First-principles data

compound  space group  case  functional  result
BiIn$_2$Se$_4$  Imma  P$_\text{Se}$ (next to 1 Bi and 3 In), on 1 of 16 sublattice sites  r2SCAN  cell parameter a 8.270 Å; b-axis length 8.338 Å; length of lattice vector c 11.85 Å; average distance from the dopant site to its 4 nearest neighbors 2.646 Å; change in cell volume per atom -1.413 %
stannite Cu2HgGeS4  I-42m  Pb substituting for Cu, 1 in 8  r2SCAN  cell parameter a 5.650 Å; length of lattice vector c 10.53 Å; average distance from the dopant site to its 4 nearest neighbors 2.774 Å; change in cell volume per atom 5.621 %
Zn6S3Se2Te  C222  -  HSE06  cell parameter a 5.640 Å; b-axis length 16.86 Å; length of lattice vector c 5.643 Å
ZnMn2Te4  I41/amd  Cd substituting for Zn, 1 in 4  r2SCAN  cell parameter a 8.193 Å; length of lattice vector c 11.64 Å; average distance from the dopant site to its 4 nearest neighbors 2.786 Å; change in cell volume per atom 1.873 %
Cr$_3$Zn$_2$O$_8$  C2/m  Ga$_\text{Zn}$, on 1 of 4 sublattice sites  r2SCAN  cell parameter a 10.05 Å; b-axis length 5.823 Å; length of lattice vector c 4.980 Å; average distance from the dopant site to its 4 nearest neighbors 1.876 Å; change in cell volume per atom -0.506 %
Pd$_7$ScSr$_2$P$_3$  I-4m2  -  r2SCAN  cell parameter a 4.161 Å; length of lattice vector c 26.84 Å
Pd$_4$Zr$_3$  R-3  Zn$_\text{Pd}$ (site 2 of 3), on 1 of 16 sublattice sites  r2SCAN  cell parameter a 12.62 Å; length of lattice vector c 5.526 Å; average distance from the dopant site to its 8 nearest neighbors 2.913 Å; change in cell volume per atom 0.462 %
Pd$_4$Mo  I4/m  -  r2SCAN  cell parameter a 6.206 Å; length of lattice vector c 3.845 Å
Zn3PBrI2  Pm  Ag substituting for Zn (site 3 of 3), 1 in 12  r2SCAN  cell parameter a 6.937 Å; b-axis length 4.028 Å; length of lattice vector c 7.221 Å; average distance from the dopant site to its 2 nearest neighbors 2.433 Å; change in cell volume per atom 0.930 %
Ta$_2$ZrN$_4$  Cmcm  As$_\text{N}$ (next to 4 Ta), As doping level: 4.17%  r2SCAN  cell parameter a 3.091 Å; b-axis length 10.35 Å; length of lattice vector c 10.07 Å; average distance from the dopant site to its 4 nearest neighbors 2.450 Å; change in cell volume per atom 2.832 %
FeB$_4$  P6$_3$/mmc  -  r2SCAN  cell parameter a 2.868 Å; length of lattice vector c 10.05 Å; mass per unit volume 4.598 g/cm3; average nearest-neighbor distance ⟨d$_{NN}$⟩ 1.766 Å; minimum interatomic distance 1.689 Å
In4AlP3Sb2  I-4m2  -  HSE06  cell parameter a 4.300 Å; length of lattice vector c 30.39 Å
AlCuNi$_2$  Pmmm  -  r2SCAN  cell parameter a 2.701 Å; b-axis length 3.160 Å; length of lattice vector c 5.282 Å; mass per unit volume 7.659 g/cm3; average nearest-neighbor distance ⟨d$_{NN}$⟩ 2.462 Å; minimum interatomic distance 2.462 Å
MnCo3PtNi3  Pmm2  Ga substituting for Pt, 1 in 4  PBEsol  cell parameter a 3.511 Å; b-axis length 3.562 Å; length of lattice vector c 7.125 Å; average distance from the dopant site to its 12 nearest neighbors 2.508 Å; change in cell volume per atom -0.928 %
Ba2LaTaO6  R-3  In substituting for Ta, 1 in 4  r2SCAN  cell parameter a 6.167 Å; length of lattice vector c 14.84 Å; average distance from the dopant site to its 6 nearest neighbors 2.124 Å; change in cell volume per atom 0.595 %
Hg$_6$CdBeSe$_8$  P-42m  -  PBEsol  cell parameter a 5.982 Å; length of lattice vector c 12.03 Å
ScY$_3$O$_6$  R-3  Sb$_\text{Sc}$ (site 1 of 2), on 1 of 4 sublattice sites  r2SCAN  cell parameter a 9.467 Å; length of lattice vector c 11.13 Å; average distance from the dopant site to its 6 nearest neighbors 2.257 Å; change in cell volume per atom 2.069 %
Al4B2As3Sb3  Cm  Sn substituting for Sb (site 2 of 3), 1 in 9  r2SCAN  cell parameter a 17.65 Å; b-axis length 3.890 Å; length of lattice vector c 8.020 Å; mean dopant–nearest-neighbour distance 2.245 Å; change in cell volume per atom -0.288 %
Sc2Zr3N4  P-3m1  Ti substituting for Sc, 1 in 8  r2SCAN  cell parameter a 3.220 Å; length of lattice vector c 13.04 Å; average distance from the dopant site to its 6 nearest neighbors 2.227 Å; change in cell volume per atom -0.895 %
Pd$_5$Pt$_3$  R-3m  -  r2SCAN  cell parameter a 5.533 Å; length of lattice vector c 13.59 Å
ZrAuZn2  F-43m  Ni substituting for Zn (next to 4 Au and 4 Zn), 1 in 16  r2SCAN  cell parameter a 6.449 Å; average distance from the dopant site to its 8 nearest neighbors 2.714 Å; change in cell volume per atom -0.943 %
AgCNS  Pnnm  Ge$_\text{N}$, on 1 of 8 sublattice sites  HSE06  cell parameter a 7.432 Å; b-axis length 11.78 Å; length of lattice vector c 4.213 Å; mean dopant–nearest-neighbour distance 1.785 Å; change in cell volume per atom 4.617 %
ZnRu$_2$YLa  Imm2  -  r2SCAN  cell parameter a 4.332 Å; b-axis length 5.698 Å; length of lattice vector c 8.369 Å
CrB-type MnB  -  C$_\text{B}$, C doping level: 25%  PBEsol  cell parameter a 2.954 Å; b-axis length 7.394 Å; length of lattice vector c 2.895 Å; average distance from the dopant site to its 2 nearest neighbors 1.745 Å; change in cell volume per atom -1.842 %